Si(OSiH$_3$)$_3$-NHSiH$_3$ + H$_2$PO$_4$⁻ reaction in water (Si–N cleavage, silicon oxynitride cluster model), associative pathway, 3 additional explicit waters, etchant concentration 1 mol/L | PBE0-D3(BJ)/SMD//B3LYP-D4 (remark: this method missed its lab check) | Gibbs energy of the reactant complex relative to the separated reactants (25 °C) 22.1 kJ/mol | Gibbs energy of the first transition state relative to the separated reactants (Si-O forms, 25 °C) 44.4 kJ/mol | Gibbs energy of the first intermediate relative to the separated reactants (adduct, 25 °C) 35.6 kJ/mol | Gibbs energy of the second transition state relative to the separated reactants (2 H transfers, 25 °C) 59.0 kJ/mol | Gibbs energy of the second intermediate relative to the separated reactants (adduct, 25 °C) 13.9 kJ/mol | Gibbs energy of the third transition state relative to the separated reactants (Si-N breaks, 25 °C) 27.0 kJ/mol
Rh (space group Fm$\bar{3}$m), free-standing [100] nanowire (d = 0.98 nm), 21 atoms per unit cell | r²SCAN (remark: magnetic here, unlike the bulk, perhaps spuriously; functionals differ widely on its moments; another spin state competes) | largest atomic magnetic moment 0.94 μB | lowest atomic magnetic moment (negative if opposed to the largest) 0.15 μB | net sum of the atomic magnetic moments (per 21-atom cell) 13.33 μB
R3m-phase InGaZnO$_4$ doped on the Zn site at Ge/(Ge + Zn) = 25 at.% (3.1×10²¹ Ge atoms/cm³), ordered uncharged dopants of point symmetry m, crystal with separate gallium and zinc layers, r2SCAN-optimized lattice of the undoped material, spin-orbit effects ignored | LAK on r2SCAN geometries (remark: not checked against measurements; the host is distorted throughout the cell; one dopant per cell can't show mixed charge states) | number of free carriers per dopant in the host's bands 0.00
ordered Hf$_{0.5}$Zr$_{0.5}$O$_2$ (space group P$\bar{1}$), platinum substituting for hafnium, ordered alloy | G0W0 from r2SCAN + r2SCAN relaxation energies (remark: spin-orbit coupling matters here, and is left out; less sure for a partly filled d or f shell; the carriers may be the host's own; a charge may not be stable; the host's gap may be too narrow; not converged with the cell's size; not checked against measurements) | transition level above valence band (+2/+1) 0.24 eV